{"compound": "As₃Ir", "space_group": "Im3̄, no. 204", "method": "B3LYP", "calculated band gap [eV]": 0.80}